Pd<sub>2</sub>V in Immm, no. 71, under uniaxial strain of -0.8% in the [001] direction / DFT-PBEsol / calculated energy band gap 0.00 eV
Ni<sub>3</sub>S in Cmcm, no. 63, +4.5% (001) biaxial strain, out-of-plane dimension fixed / WC / calculated energy band gap 0.00 eV
Ca<sub>2</sub>BaI<sub>6</sub> in P-31m, no. 162 / DFT-r2SCAN / calculated energy band gap 4.32 eV
CuScSSe in P3m1, no. 156, in the LuCuSSe lattice / DFT-HSE06 / calculated energy band gap 1.90 eV
RuNbK<sub>2</sub>O<sub>6</sub> in P4/mmm, no. 123 / r2SCAN+SOC / calculated energy band gap 0.00 eV
Zn<sub>4</sub>Be<sub>2</sub>Se<sub>2</sub>TeS<sub>3</sub> in Cm, no. 8 / DFT-HSE06 / calculated energy band gap 2.65 eV
LaCuSrSe<sub>3</sub> in P2<sub>1</sub>/m, no. 11 / DFT-HSE06 / calculated energy band gap 1.51 eV
YMgNO in Pmc2<sub>1</sub>, no. 26, in the MgLaNO lattice / SCAN / calculated energy band gap 1.99 eV